At the DFT-r2SCAN level, Hf9InGa26 (space group I-4m2) shows a DOS within ~0.4 eV of E_F of 0.254 states/eV per atom. According to r²SCAN+rVV10, Ge substituting for Ga (4-fold site) in KGa3 (space group F222) (1 in 18) (remark: doubtful: it includes the strain energy of another functional's geometry) has a substitutional energy of 0.64 eV.